At the r²SCAN+rVV10 level, MgCa3PAsI2 in Pm, monoclinic shows an E_form of -1.6 eV per atom.
At the r2SCAN meta-GGA level, AgTcF6 in R-3, rhombohedral shows an E_form of -1.9 eV per atom.
According to DFT-LDA, CaRbSbBr6 in P312, trigonal (remark: doubtful: it relaxed to a cell whose proportions differ from the given one's by over 8%) has an E_form of -1.8 eV per atom.
At the rVV10 level, ZrSb2O6F2 in P-3m1, trigonal shows an E_form of -2.0 eV per atom.
According to HSE06+D3(BJ), SnMo3S7Te in P3m1, trigonal has an E_form of -0.7 eV per atom.
At the DFT (PBEsol) level, Ga2BaSe2Te2 in Cccm, orthorhombic shows an E_form of -0.9 eV per atom.
According to DFT (PBEsol), Ag4Ti3 in I4/mmm, tetragonal has an E_form of 0.0 eV per atom.
At the DFT (PBEsol) level, AlZnAsS in R3m, rhombohedral shows an E_form of -0.6 eV per atom.
At the DFT (PBEsol) level, In2Ni4Ti4SbAs in I-4, tetragonal shows an E_form of -0.5 eV per atom.
According to BLYP, AlTaO4 in P2/c has an E_form of -3.3 eV per atom.
According to rVV10, Ga7InSe6S2 in P3m1, trigonal has an E_form of -0.6 eV per atom.
According to PET-OMat-S (machine-learned potential), PdCo4 in Immm, orthorhombic has an E_form of 0.0 eV per atom.
According to r2SCAN meta-GGA, Al2CuPS2 in I-4m2, tetragonal has an E_form of -0.9 eV per atom.
At the r2SCAN meta-GGA level, NbAlSn2O6 in Pmm2, orthorhombic shows an E_form of -2.3 eV per atom.
At the MS-B86bl level, LaCu2BiO2S2 in P4mm shows an E_form of -1.3 eV per atom.
According to DFT (PBEsol), SnCd2SiP4 in I-4, tetragonal has an E_form of -0.2 eV per atom.
At the PBEsol+D3(BJ) level, BiHgBaH in P4/nmm, tetragonal (remark: doubtful: it includes the strain energy of another functional's geometry) shows an E_form of -0.5 eV per atom.
According to RPA@r²SCAN, HfSeH2 in Pmn21 has an E_form of -0.8 eV per atom.
According to r²SCAN+rVV10, Ir3Ti5 in P4/mmm, tetragonal has an E_form of -0.8 eV per atom.
At the SevenNet-l3i5+D3(BJ) (machine-learned potential) level, In2Ga2Se3Te in R3m shows an E_form of -0.4 eV per atom.
At the DFT (PBEsol) level, VHfP in P-62m, hexagonal shows an E_form of -1.1 eV per atom.
According to DFT (PBEsol), InLuRb2I6 in Fm-3m, cubic has an E_form of -1.4 eV per atom.
According to RPA@r²SCAN, WHfB2 in Amm2, orthorhombic has an E_form of -0.7 eV per atom.
According to revTPSS, Al2GaHf in P4/mmm, tetragonal has an E_form of -0.4 eV per atom.
At the DFT-LDA level, Zn4SSe2Te in Pmm2, orthorhombic shows an E_form of -0.6 eV per atom.
At the PBEsol+D3(BJ) level, BaCu2SiS4 in I-42m shows an E_form of -1.1 eV per atom.
At the OFR2 level, CdAgCa2 in Fm-3m, cubic shows an E_form of -0.3 eV per atom.
According to r2SCAN meta-GGA, GaRhCuTi in F-43m, cubic has an E_form of -0.6 eV per atom.
According to BEEF-vdW, LaPt3B in P4mm has an E_form of -0.9 eV per atom.
At the r2SCAN meta-GGA level, ZnCaGeSe4 in I-4, tetragonal shows an E_form of -1.0 eV per atom.
According to r2SCAN meta-GGA, CsLi2TeCl in I4mm has an E_form of -1.6 eV per atom.
At the SevenNet-0 (machine-learned potential) level, Mg3PdIr2 in Cmmm, orthorhombic shows an E_form of -0.5 eV per atom.